| Compound | Space group | Method | Result |
|---|---|---|---|
| AlCoRuHf | F-43m, No. 216 | HSE06 | E_form -0.7 eV/atom |
| AuCuLaMg | R3m, No. 160 | PBEsol | cell volume per atom 22 Å³ per atom |